bare CoSi2(111), ending in a Si-Co-Si trilayer, ordered monolayer of the amine C12H27N (R-NH2 → RNH2*, R = dodecyl), 4.1 molecules per nm², 2 per cell
functional: rev-vdW-DF2
remark: this kind of calculation missed its lab check; such changes were mostly too negative; not every molecule is bonded to the surface
change in work function on coating: -2.39 eV

Mn/Pt(111) (single adatom, B step, triangular microfacet)
functional: r2SCAN+rVV10
remark: this method missed its lab check on metal adatoms; the slab's magnetism may be an artefact
adsorption energy at the step's foot, from the free atom (negative if bound): -4.908 eV

amorphous In-Ga-Zn oxide (In:Ga:Zn = 2:1:3), O atom (bonded to 2 In and 1 Ga; 2.89 Å from the defect) at interstitial H (charge -1; as H on metal; nearest metals Zn at 1.6 Å, In at 1.9 Å, Zn at 2.4 Å, Zn at 2.5 Å and Ga at 2.9 Å)
functional: LAK on r2SCAN geometries
remark: such values missed their lab check; a learned potential made the glass; usually not the lowest form at this charge
quadrupole coupling C_Q of ¹⁷O: 5.53 MHz

monoclinic gallia, C-Ca pair (C_O–Ca_Ga), charge 0, spin 1/2, on the O site with 3 Ga at a mean 1.91 Å and the Ga site with 6 O at a mean 2.00 Å, about C1 symmetry, nucleus: O with 3 Ga at 1.83 to 1.99 Å, 2.71 Å from the atom with the most spin
functional: DFT-HSE06
isotropic ¹⁷O hyperfine coupling a: -23.5 MHz
axial ¹⁷O hyperfine coupling b (A∥ = a + 2b): -4.75 MHz
quadrupole coupling eQVzz/h of ¹⁷O: 4.75 MHz
field-gradient asymmetry η: 0.84
net spin on the atom (in its Voronoi cell): 0.029 electrons
net s spin on the atom (in its PAW sphere): 0.003 electrons

tantalum mononitride (TaN) in P-6m2, #187, Ar at a vacancy trap on the Ta sublattice, Ar next to 6 N and 8 Ta, including the vacancy's formation, Ar taken from Ar gas, removed Ta referred to the pure element
functional: RPBE on rescaled r2SCAN geometries
remark: not checked against measurements
solution energy (without zero-point energy): 10.19 eV
solution energy (with zero-point energy from r2SCAN): 10.25 eV

dissociation of adsorbed SiCl2F2 into adsorbed SiClF2 and Cl on Ni/Si-terminated NiSi(010) (b < a < c setting)
functional: RPBE//rev-vdW-DF2
remark: the reactant is unbound in this method, so this means little
activation barrier from the adsorbed reactant: 0.70 eV

layered hexagonal (held flat) Al0.75Sc0.25N with P on 2.08% of the anion sites, stress-free, one quasi-random Al36Sc12PN47 cell
functional: DFT-PBEsol
remark: not checked against measurements
energy relative to the wurtzite phase: 114.2 meV per formula unit

stibnite (antimony(III) sulfide), S-site Bi, on the 4c site with 3 Sb neighbours at a mean 2.75 Å
functional: r2SCAN+rVV10 with HSE06 band edges
remark: a charge may not be stable; this method missed its lab check
highest stable charge: 7 e

amorphous In-Ga-Zn oxide (In:Ga:Zn = 10:1:1), O atom (bonded to 3 In and 1 Ga; to 2 In and 1 Ga without the defect; 2.65 Å from the defect) at interstitial H (charge -1; as a hydroxyl; nearest metals Ga at 2.4 Å, In at 2.6 Å, In at 2.7 Å, In at 2.7 Å and In at 3.2 Å)
functional: DFT-r2SCAN
remark: not checked against measurements; a learned potential made the glass; metals trap two of the electrons, and in HSE06 such forms are almost never as stable as charge +1; includes a lasting rearrangement of the glass; without the cell's charged background, about 0.2 eV higher per unit of positive charge; with the core hole its sign may differ
initial-state O 1s binding-energy shift (relative to its element's mean in the defect-free film): 0.20 eV
initial-state O 1s binding-energy shift (relative to the same atom without the defect): 0.09 eV

borophosphosilicate glass with three B and two P to 14 Si (modelled as Si28B6P4O75), reaction P-O + H2S → P-SH + H-O of one molecule with one P-O bond, at one 1.58 Å bond picked for a low transition state, with the attacked P bonded to 4 O, and the leaving O to 1 P and 1 Si at an angle of 131° to the bond, at the transition state
functional: r2SCAN+rVV10
remark: the glass is a bond-switching model; other bonds change too; the highest of 2 saddles; a higher saddle may lie on the way
imaginary wavenumber with the rest of the glass held still: 74 cm-1
distance from the attacked P to the leaving O: 2.21 Å
distance from the attacked P to the molecule's S: 2.08 Å
distance from the molecule's S to the transferred H: 3.56 Å
distance from the leaving O to the transferred H: 1.62 Å

monoclinic HfO2 in P21/c, Sc on Hf's site next to Sc on Hf's site, charge 0
functional: DFT-r2SCAN
remark: such values missed their lab check
initial-state O 1s binding-energy shift from the perfect crystal (one atom 5.7 Å from the defect's centre): 0.21 eV

the reaction Al(CH3CH(CH2)CH3)I2* → Al(CH3CH(CH2)CH3)I* + I* on Al/Cu-terminated θ-CuAl2(101)
functional: optB88-vdW//rev-vdW-DF2
remark: this method puts whole depositions too far uphill
reaction energy (each species adsorbed separately): -0.04 eV

anatase titania in I41/amd, #141, N-Y pair (N_O–Y_Ti), charge -1, spin 1/2, about C2v symmetry, nucleus: O with 3 Ti at 1.92 to 1.98 Å, 2.93 Å from the atom with the most spin, mean of 2 alike
functional: DD-PBE0 on HSE06 geometries
remark: this charge is never the stable one
isotropic ¹⁷O hyperfine coupling a: 0.26 MHz
axial ¹⁷O hyperfine coupling b (A∥ = a + 2b): -0.36 MHz
quadrupole coupling eQVzz/h of ¹⁷O: -1.65 MHz
net spin on the atom (in its Voronoi cell): -0.002 electrons

α-quartz silicon dioxide, Al-Zr pair (Al_Si–Zr_Si), charge 0, spin 1/2, about C1 symmetry, nucleus: O with 2 Si at 1.61 to 1.62 Å, 4.75 Å from the atom with the most spin
functional: DFT-HSE06
remark: HSE06, which gave the structure, may spread the hole too far
isotropic ¹⁷O hyperfine coupling a: -0.24 MHz
axial ¹⁷O hyperfine coupling b (A∥ = a + 2b): -3.84 MHz
quadrupole coupling eQVzz/h of ¹⁷O: -5.07 MHz
field-gradient asymmetry η: 0.36
net spin on the atom (in its Voronoi cell): 0.020 electrons
net p spin on the atom (in its PAW sphere): 0.019 electrons

amorphous InGaZnO4 with 6.9 OH per nm², N atom (in C8H20N2OTa; bonded to 2 C and Ta) of the adsorbed product of the step O-Ta(NtBu)(NEt2)2* + H2O → O-Ta(NtBu)(NEt2)(OH)* + HNEt2 (earlier: Ta(NtBu)(NEt2)3 binds at O-H and loses NEt2 as HNEt2), coverage 0.86 per nm²
functional: HSE06 ΔSCF on r2SCAN+rVV10 geometries
remark: not checked against measurements; one small patch, and a learned potential made the glass; the surface is metastable, as it has a lower form; the product may have lower forms
core-level N 1s binding-energy shift (relative to N bonded to 2 C and Ta in gaseous Ta(NtBu)(NEt2)3): -0.81 eV

hydroxylated wurtzite ZnO(0001), with 5.6 bridging OH per nm², surface O atom (bonded to 2 H and Zn; donating 3 H bonds to O; 0.5 Å above the adsorbate-free surface's top heavy atom) beside reacted H2O2 (split into HO2 (on Zn) and H (on O)), coverage 0.92 per nm²
functional: r2SCAN on r2SCAN+rVV10 geometries
remark: the slab has an unscreened polarization field; other products may be lower
Bader charge of O (ground state): -1.32 e
Bader charge of O (with the core hole, counting its charge): -0.85 e